Simulation summary

crystal	space group	theory	calculated smallest direct gap [eV]
tetragonal ordered Hf<sub>0.25</sub>Zr<sub>0.5</sub>Ti<sub>0.25</sub>O<sub>2</sub>	No. 121	rSCAN	4.052